First-principles data

* Al4AsP3 [P-43m]: DFT (PBEsol) compression modulus 83 GPa
* GeO4Si(001) surface [P21/c], 4.7 Å slab: PBE+D3(BJ) (remark: doubtful: it includes the strain energy of another functional's geometry) specific surface energy 1.21 J/m^2
* Sc2SeTe2, sheet: DFT (PBE) (remark: doubtful) EA 4.83 eV
* CdSe [Fm-3m]: DFT (PBE) (remark: doubtful) density of states within about 0.2 eV of the Fermi energy 0.182 states/eV per atom
* TlGaSSe, neutral Se vacancy in a sheet, 36-atom cell: DFT (PBE) (remark: doubtful) ionization potential (IP) 5.55 eV
* Al2N4ScY [I-4m2]: DFT-LDA theoretical E_g 0.86 eV
* AsO8SbTa2 [Pnn2]: DFT (PBE) (remark: doubtful: the cell and its end members may not have kept one structure) AsTaO4–SbTaO4 mixing energy (Pnna endmembers as reference) -4.107 meV/atom
* GaInS3 [R3c]: PET-OMAD-S (machine-learned potential) average volume per atom 19.9 Å³/atom
* greenockite (CdS), (11-20) facet, 8.4 Å slab: PBE0@PBE theoretical minimum direct band gap 3.432 eV; vs expt.: bulk CdS (hexagonal, P63mc): band gap = 2.42 eV
* GeHfO8SiSn [P2]: r2SCAN meta-GGA electron effective mass 0.34 m_e
* HfN3TiZr(010) surface [Imm2], 6.7 Å slab: DFT (PBEsol) WF 2.47 eV
* Ba4SeS3 [Pm-3m]: PBEsol+D3 harmonic average of the effective mass of holes over crystal directions 0.472 m_e, G_H 25.45 GPa, Hill-averaged Young's modulus 64.37 GPa, BaS–BaSe mixing energy (Fm-3m endmembers as reference) 9.620 meV/atom, ν_H 0.265, polycrystalline longitudinal sound velocity 4.131 km/s